First-principles data

formula	symmetry	expt.	method	ion-clamped dielectric constant (r²SCAN)
cubic Bi4Au3Nd3	I-43d, no. 220	-	DFT (r2SCAN)	30.03
LN-type SnZnO3	-	-	DFT (r2SCAN)	4.30
chalcopyrite GaAgTe2	-	electronic permittivity 11.86 (in the basal plane, 300 K)	DFT (r2SCAN)	10.00
gurimite (V2Ba3O8)	-	-	DFT (r2SCAN)	3.68
GaAl2N3	Cm	-	DFT (r2SCAN)	4.56
wurtzite AlSb	P6_3mc, no. 186	AlSb (zincblende, F-43m): electronic permittivity 10.24 (from refractive index)	DFT (r2SCAN)	10.00
tetragonal Al2SiTe	I-42d, no. 122	-	DFT (r2SCAN)	9.69
tetragonal ZrOS	P4/nmm, no. 129	-	DFT (r2SCAN)	9.22